DFT results

[DFT-r2SCAN] InGeSbO6 (P42nm), (110) surface, ending in 2 O over O: surface energy per unit area = 1.18 J m-2
[DFT-r2SCAN] CdHo(110) (Pm-3m), top layer CdHo, then CdHo: surface energy per unit area = 1.11 J m-2
[r²SCAN+rVV10] Ca3Sb4Sr2(100) (P2_1/c), top layer Sb, then Sr: surface energy per unit area = 0.73 J m-2
[DFT-r2SCAN] YbRu3B2 (P6/mmm), (0001) surface, ending in half a plane of YbB2 over 3 Ru: surface energy per unit area = 2.68 J m-2
[DFT-r2SCAN] AlLa2S6Sc(10-1) (P2_1/c), top layer S, then S and S: surface energy per unit area = 0.72 J m-2
[DFT-r2SCAN] C3NTi4(0001) (R-3m), top layer a half-occupied layer of N, then Ti: surface energy per unit area = 3.27 J m-2
[DFT-r2SCAN] Ca2HfN4Sn(31-1) (P2/m), top layer N (out of Ca2HfN4Sn), then Ca2HfSnN3 (out of Ca2HfN4Sn) and Ca2HfN4Sn: surface energy per unit area = 1.66 J m-2
[DFT-r2SCAN] cubic Rb2TiF6 (Fm-3m), (110) surface, ending in 2 F over Rb2TiF2: surface energy per unit area = 0.16 J m-2